First-principles data

Calculations on a 2D sheet of WTaS3Se with GGA-PBEsol yield an a of 3.262 angstrom, a lattice parameter b of 5.658 angstrom and a thickness d from the bottommost to the topmost atom of 3.267 angstrom.
Calculations on vanadium replacing cadmium in CdMgTe2 (R3m) (1 in 7) with r²SCAN (remark: doubtful) yield a total magnetization of the cell of 3 μB and a maximum atom-resolved spin moment of 2.582 μB.
With GGA-PBE, we obtain for alpha-Li3Sb a formation energy of -0.64 eV atom⁻¹.
With GGA-PBE, we obtain for Pt10AuAlAsP (Pmm2) a formation energy of -0.33 eV atom⁻¹.
With GGA-PBEsol, we obtain for a 2D sheet of SrBaF2I2 (remark: doubtful: the cell and its end members may not have kept one structure) a mixing energy relative to isostructural SrFI and BaFI sheets of 9.107 meV/atom.
With GGA-PBEsol, we obtain for titanium replacing gallium in Al2GaInN4 (P-42m) (1 in 4) (remark: doubtful: the moment doesn't fit the electron count, so bands are partly filled on this k-mesh) a total magnetization of the cell of 0.853 μB and a maximum atom-resolved spin moment of 0.545 μB.
Calculations on InSb(110) surface (7.0 Å film) with PET-OMAD-S+D3(BJ) (machine-learned potential) yield a surface energy γ of 0.66 J m-2.
Calculations on neutral interstitial hydrogen in GaAl3N4 (Pm-3m) (32-atom cell, from the pure elements) with optB88-vdW (remark: doubtful: it includes the strain energy of another functional's geometry) yield a ΔEf of 4.31 eV.
Calculations on Cd substituting for Mg in MgZnSiGeO6 (R3) (1 in 4) with PBE0@PBE yield a calculated widest band gap in the vicinity of the Fermi level of 5.514 eV and a calculated highest occupied to lowest unoccupied eigenvalue gap of 5.514 eV.
With DFT-LDA, we obtain for NiAs-type NiSb(10-10) surface (10.2 Å film) a surface energy γ of 1.11 J m-2.
With GGA-PBEsol, we obtain for Pd(111) surface (13.4 Å film) a surface energy γ of 1.73 J m-2. As measured, Pd (fcc, Fm-3m) has a mean surface energy of 2.1 J/m².
With GGA-PBE, we obtain for Ga2PAs (Cm) an a of 13.18 angstrom, a lattice parameter b of 3.977 angstrom, a lattice parameter c of 6.889 angstrom and an angle β between the conventional lattice vectors a and c of 100.0 °.